{"compound": "AgSn5", "space_group": "Fmmm", "system": "Cd substituting for Ag, 1 in 4", "method": "DFT-HSE06", "density of states within about 0.4 eV of the Fermi level [states/eV per atom]": 0.406}
{"compound": "ZrTiVSe6", "space_group": "Cm", "method": "r2SCAN+D3(BJ)", "density of states within about 0.4 eV of the Fermi level [states/eV per atom]": 0.371, "spin polarisation near the Fermi level [%]": 59.32, "shear modulus (Hill average) [GPa]": 14.65, "Young's modulus (Hill average) [GPa]": 38.43, "largest spin moment on one atom [μB]": 1.423, "energy of mixing from Ti2VSe6 and Zr2VSe6 in the C2/m structure [meV/atom]": 8.825}
{"compound": "BaLaNiBiO6", "space_group": "Cm", "system": "neutral O vacancy (site 3 of 4), 30-atom cell", "method": "HISS", "calculated widest gap near the Fermi level [eV]": 1.589, "calculated gap between filled and empty levels [eV]": 1.589, "largest spin moment on one atom [μB]": 1.740}
{"compound": "Ge₆SSeTe₄", "space_group": "Pm, #6", "system": "neutral Seᵢ, 24-atom cell", "method": "DFT-HSE06", "calculated widest gap near the Fermi level [eV]": 0.204, "calculated gap between filled and empty levels [eV]": 0.204}
{"compound": "Ag₃Sn", "system": "slab model of the (0001) surface, about 7 Å thick, with Bi for the outermost Sn", "method": "LDA (VWN)", "calculated band gap [eV]": 0.00}
{"compound": "Cd₄FeOTeSe₃", "space_group": "P1, #1", "method": "DFT-PBEsol", "formation energy [eV/atom]": -0.45}
{"compound": "BaLa₂Se₃", "space_group": "P3̄m1, #164", "method": "PET-MAD-S 1.6 (machine-learned potential)", "remark": "without LO-TO splitting", "highest zone-center phonon frequency [cm-1]": 170}
{"compound": "Fe₂Co₃(101̄1) surface", "space_group": "R3̄m, #166", "system": "8.5 Å film", "method": "PBEsol+DMFT", "remark": "not the ground state", "largest lasting moment of a d shell in the paramagnet [μB]": 2.392, "largest instantaneous moment of a d shell [μB]": 2.684}
{"compound": "TiWCN", "space_group": "P3, #143", "system": "vanadium replacing titanium (site 3 of 3), 1 in 9", "method": "BEEF-vdW", "density of states within about 0.4 eV of the Fermi level [states/eV per atom]": 0.343}
{"compound": "HgSe(100) surface", "space_group": "Pmmn, #59", "system": "10.8 Å film", "method": "Stillinger-Weber (force field)", "surface energy [J/m2]": 0.43}
{"compound": "HfTi₄W", "space_group": "Cmmm, #65", "method": "PET-MAD-S 1.6 (machine-learned potential)", "bulk modulus [GPa]": 113}
{"compound": "MgZn₇O₈", "space_group": "Cm, #8", "system": "neutral V_{Zn} (site 3 of 7), 32-atom cell, from the pure elements", "method": "DFT-r2SCAN", "formation energy [eV]": 6.07}